With MS0, we obtain for SiO2 (P21/c) a calculated energy gap of 6.32 eV. Measurements on SiO2 (quartz, P3121) find a band gap of 9.0 eV (approximate). Calculations on the (11-20) Ti3AgS6 surface (No. 148) (5.8 Å film) with r²SCAN yield a calculated energy gap of 0.00 eV. With evGW0@r2SCAN, we obtain for Sn2SiGeO8 (No. 119) a calculated energy gap of 4.47 eV. With r2SCAN+rVV10, we obtain for FeCoNi3Pt3 (No. 12) a calculated energy gap of 0.00 eV. With r²SCAN, we obtain for Ca4Cd3CuO8 (I4/mmm) a calculated energy gap of 0.00 eV. With HSE06, we obtain for BaAg2Al2 (No. 129) a calculated energy gap of 0.00 eV. With HSE03, we obtain for RuFeIr4 (Pmmm) a calculated energy gap of 0.00 eV. With PBEsol, we obtain for the (010) CuGe2As3 surface (No. 44) (5.9 Å film) a calculated energy gap of 0.00 eV. Calculations on CuS2C2O6F6 (P-1) with HISS yield a calculated energy gap of 5.19 eV. Calculations on Ta3TeSe5 (No. 8) with HSE06+D3(BJ) yield a calculated energy gap of 0.00 eV. With HSE06, we obtain for the (010) surface of Ru2AgCu3 (Amm2) (5.0 Å film) a calculated energy gap of 0.00 eV. Calculations on the (100) CaTiN2 surface (No. 59) (5.4 Å film) with optB88-vdW yield a calculated energy gap of 1.62 eV.